CrNaSSe (R3m, No. 160)
functional: CHGNet 0.3.0 (machine-learned potential)
volume: 19.7 Å³/atom

stannite-type InZn2CuSe4, neutral selenium monovacancy (V_Se), pure-element reservoirs, 32-atom supercell
functional: r²SCAN
formation energy: 2.82 eV

HfSeTe (P3m1, No. 156), 2D sheet, layer count 4
functional: LDA
density of states within about 0.2 eV of the Fermi level: 0.227 states/eV per atom

ordered AlP0.5As0.5 (Cm, No. 8), (010) surface plane, 6.0-Å-thick slab
functional: PBE+D3
remark: doubtful: it includes the strain energy of another functional's geometry
surface energy: 1.07 J/m2

baddeleyite-type NbNO (P21/c, No. 14), (001) surface plane, 7.7-Å-thick slab
functional: MACE-MPA-0 (machine-learned potential)
surface energy: 1.13 J/m2

ordered Cd0.5Hg0.5Te (R3m, No. 160), (11-20) surface plane, 7.1-Å-thick slab
functional: rSCAN
remark: doubtful: it includes the strain energy of another functional's geometry
surface energy: 0.22 J/m2

HfSiS (P4/nmm, No. 129), (100) surface plane, 5.3-Å-thick slab
functional: RPBE
work function: 4.26 eV

PbO (P4/nmm), sheet, 4 layers
functional: LDA
ionization energy: 4.46 eV

ordered Mg0.5Zn0.5Cl2 (C2/m, No. 12), 2D sheet, layer count 2
functional: PBE+D3(BJ)
cleavage energy: 0.21 J/m2

In2Al2BAs5 (P1), neutral As-on-Al antisite (site 2 of 2), 30-atom cell, from the pure elements
functional: optB88-vdW
remark: doubtful: it includes the strain energy of another functional's geometry
formation energy: 2.66 eV

2H-aluminum nitride, (10-10) surface plane, 8.0-Å-thick slab
functional: LDA
electron affinity: 3.29 eV
lab value: AlN (P63mc): electron affinity 1.9 eV

zinc blende boron arsenide, (110) surface plane, 5.1-Å-thick slab
functional: r²SCAN+D3(BJ)
work function: 5.67 eV

GeSb2STe3, neutral antimony monovacancy (V_Sb) (site 1 of 2) in a sheet, supercell size: 28 atoms
functional: PBEsol
height between the outermost atoms: 10.29 Å
mean outward shift of the defect site's first shell of neighbours: -0.013 Å
largest shift of a host atom: 0.510 Å

PtSTe (P-3m1), Cl substituting for Te, 1 in 8
functional: rev-vdW-DF2
density of states within about 0.4 eV of the Fermi level: 0.391 states/eV per atom

Sn3CuO4 (Pmm2, No. 25)
functional: r²SCAN+rVV10
formation energy: -1.18 eV/atom

W3Ti3Sb2 (R32, No. 155), neutral titanium-on-antimony antisite defect (Ti_Sb), pure-element reservoirs, 32-atom supercell
functional: PBEsol
formation energy: 0.68 eV